Simulation summary

Within r2SCAN, Rh interstitial in a-As2Se3 (net charge 0, mean of per-cell minimum-energy sites) (remark: a learned potential made the glass; the guest binds to a flaw of the glass in some cells) is found to have a Q_B(Rh) of 0.20 e and a total magnetization of 1 μB. Within r2SCAN, Rh interstitial in a-HfAl2O5 (net charge -1, mean of per-cell minimum-energy sites) (remark: a learned potential made the glass) is found to have a Q_B(Rh) of -0.56 e and a total magnetization of 0.0 μB.